- CuGaO₂(011̄2)/InP(110), fit 2: r²SCAN+rVV10 with HSE06 band edges barrier height for holes going from the film to the substrate -0.127 eV, barrier height for electrons going from the substrate to the film 0.931 eV